First-principles data

formula, space group, functional, result
Mn-Ir-Pt-Al compound MnIrPtAl, I-4m2, r2SCAN, plasma energy ħω_p 3.67 eV; rms electron group velocity at E_F 6.11 ×10⁵ m/s; interconnect figure of merit ρλ 23.3 ×10⁻¹⁶ Ω m²; lowest free-carrier plasma energy 3.07 eV; largest principal value of ω_p 4.64 eV; figure of merit ρλ along the optimal transport axis 15.3 ×10⁻¹⁶ Ω m²
nickel palladium uranium oxide NiPdUO6, P42nm, r2SCAN+U, occupation n_5f per U atom 2.4; centre of gravity of the occupied U 5f states with respect to the top of the valence band -2.12 eV; occupation n_2p per O atom 4.7; centre of gravity of the occupied O 2p states with respect to the top of the valence band -2.85 eV
Nb12PtAu3, Pmmm, r2SCAN, V/N 18 Å^3/atom
La5Ge2P2, Cmce, r2SCAN+rVV10, G-modulus 29.3 GPa; Young's modulus (Y) 76.7 GPa; Poisson ratio 0.31; density 6.15 g/cc; bulk modulus (K) 67.2 GPa; universal anisotropy index A^U 1.2
TlAg2AsCl6, R3, r2SCAN+rVV10 shifted to the HSE06 gap, long-wavelength index of refraction 2.11; electronic dielectric constant 4.44; n(589 nm) 2.20; birefringence in the long-wavelength limit 0.006; refractive-index anisotropy at 589 nm 0.009; Abbe number V_d 17
lanthanum silver niobium oxide LaAgNb2O7, I-4m2, r2SCAN, effective mass of electrons in the (001) plane 0.38 m0
iron beryllium silicide FeBe4Si, F-43m, r2SCAN, E_above_hull 0.0 meV per atom; cohesive energy 4.25 eV atom⁻¹; density 4.06 g/cc
zinc tetraphosphide (ZnP4), P41212, r2SCAN, occupation n_3d per Zn atom 10; centre of gravity of the occupied Zn 3d states with respect to the top of the valence band -6.97 eV; occupation n_3p per P atom 3.6; centre of gravity of the occupied P 3p states with respect to the top of the valence band -4.24 eV
strontium indium uranium bromide SrIn2UBr8, P-1, r2SCAN+U, V/N 39 Å^3/atom
RbNaPdSb2, Cmcm, r2SCAN+rVV10, color coordinate L* 77; a* 0.00; b* coordinate in CIELAB colour space 12; chroma in the CIE L*a*b* colour space 12
Y-Pd-Zn compound Y4Pd3Zn, Pmm2, r2SCAN, ρλ along the worst axis 39.5 ×10⁻¹⁶ Ω m²
SrNi(CN)4·5H2O, C2/m, r2SCAN+rVV10, G-modulus 7.3 GPa; Young's modulus (Y) 20.1 GPa; Poisson ratio 0.37; density 2.13 g/cc; bulk modulus (K) 19.2 GPa; universal anisotropy index A^U 23